## B20 RuSi
PBEsol+DMFT results
largest long-lived d-shell local moment in the paramagnetic state: 0.034 Bohr magnetons
largest equal-time local magnetic moment of any d shell: 1.423 Bohr magnetons

## CoPt, (001) film, about 7 Å thick
PBEsol+DMFT results
largest long-lived d-shell local moment in the paramagnetic state: 1.268 Bohr magnetons
largest equal-time local magnetic moment of any d shell: 1.790 Bohr magnetons
quasiparticle mass renormalisation: 3.042

## LiRuPb2O6 (P21/c), S substituting for O (site 3 of 3), 1 in 24
PBEsol+DMFT results
largest long-lived d-shell local moment in the paramagnetic state: 1.170 Bohr magnetons
largest equal-time local magnetic moment of any d shell: 1.928 Bohr magnetons

## Ru4FeAl5 (P4/mmm)
PBEsol+DMFT results
largest long-lived d-shell local moment in the paramagnetic state: 0.965 Bohr magnetons
largest equal-time local magnetic moment of any d shell: 1.905 Bohr magnetons
quasiparticle mass renormalisation: 1.570